Computed values

Formula; Symmetry; Theory; Remark; Energy of mixing from Ag2CdZn3Ga2S8 and Ag2CdZn3Al2S8 in the P1 structure [meV/atom]
Ag2CdZn3AlGaS8; P1; HSE; doubtful: it includes the strain energy of another functional's geometry; 0.335